## PuSbTe (P4/nmm), (100)-oriented surface, 4.3 Å thick film
PBEsol results
nearest-neighbor distance averaged over all atoms: 2.971 angstrom
slab thickness between the outermost nuclei: 3.698 angstrom
shortest interatomic distance: 2.912 angstrom